{"compound": "HfNbS4", "space_group": "P-3m1", "system": "+1.6% uniaxial strain along [1-100]", "method": "HISS", "calculated band gap [eV]": 0.00}
{"compound": "Mo3Ru3AgAl", "space_group": "Pmm2, No. 25", "system": "under +1.5% shear between [010] and [001]", "method": "SOGGA", "calculated band gap [eV]": 0.00}
{"compound": "Pb3HgS3Se", "space_group": "R3m, No. 160", "method": "optB88-vdW", "remark": "doubtful: the k-points may have missed a band edge, or a crossing of bands", "calculated band gap [eV]": 0.69}
{"compound": "Mo2O2ICl7", "space_group": "P1, No. 1", "system": "(100)-plane biaxial strain: +1.5%", "method": "r2SCAN+rVV10", "calculated band gap [eV]": 0.79}